First-principles data

Within r²SCAN, Cl2Cu3O4Sr2 in I4/mmm is found to have a calculated least direct gap of 1.25 eV.
AsHgO4Rb in I-4 was studied in HSE, where its calculated least direct gap equals 3.62 eV, its density equals 5.31 g/cm³ and its energy above competing phases equals 6 meV/atom.
C4K3Pt2Rb in P21/m was studied in HSE, where its calculated least direct gap equals 1.69 eV.
Within r²SCAN, F6GeKLi in F-43m is found to have a calculated least direct gap of 7.23 eV.